Computed values

- hexagonal La2O3 in P-3m1, vacancy of O, charge -1, spin 1/2, on the O site with 6 La at a mean 2.73 Å, about C3v symmetry: PBEsol on HSE06 geometries (remark: this charge is never the stable one; the defect's images may have set the spin's place) net spin on all the La atoms 0.57 electrons, net spin on all the O atoms 0.43 electrons
- monoclinic zirconia in #14, point defect La(Zr), Q = +1, S = 1, ~C1: r²SCAN on HSE06 geometries (remark: a lower, rearranged state exists) net spin on all the La atoms 0.04 electrons, net spin on all the O atoms 2.03 electrons, net spin on all the Zr atoms -0.07 electrons